First-principles data

| crystal | case | theory | remark | result |
|---|---|---|---|---|
| clean (100) surface of MgO | reaction H2O → OH* + H* (dissociative adsorption), surface cell area 1.41 nm² | RPBE//r²SCAN+rVV10 | not checked against measurements | binding energy before reaction (negative if bound) -0.20 eV |
| reaction Ru(EtCp)(dmpd)* → Ru(EtCp)* + dmpd* on Ru(0001) precovered with 3.8 NH per nm² | 1.59 nm² cell, dmpd: 2,4-dimethylpentadienyl | optB88-vdW//rev-vdW-DF2 | the same calculation in rev-vdW-DF2 missed its lab check on clean surfaces' barriers; the barrier may be too high, as the path starts above the reactants' lowest state; the path may rise further; only an estimate, as no saddle converged | intrinsic activation energy of the surface step, from the adsorbed reactant 1.67 eV; transition-state energy referenced to the vapor-phase reactant 0.72 eV |
| bare tetragonal SrTiO3(001), SrO-ended | ordered monolayer of the alcohol C12H26O (R-OH → RO* + H*, R = dodecyl, H* on a surface anion), 4.95 molecules per square nanometre, with 3 in the computational cell | r²SCAN+rVV10 on rev-vdW-DF2 geometries | this kind of calculation missed its lab check; such changes were mostly too negative | change in work function after coating, taken as the vacuum-level step with band bending neglected 1.96 eV |
| adsorbate-free β-Si3N4(0001) | C atom (in C6H17N2Si; bonded to 3 H and N; C-N 1.49 Å) of reacted SiMe2(NMe2)2 (split into C6H17N2Si (on N and Si) and H (on N)), surface coverage 0.67 nm⁻² | HSE06 ΔSCF on r²SCAN+rVV10 geometries | not checked against measurements; the surface is metastable, as it has a lower form; other products may be lower | carbon 1s core-level shift (CLS) vs. the C atom with 3 H and one N as nearest neighbours in the free SiMe2(NMe2)2 molecule -0.37 eV |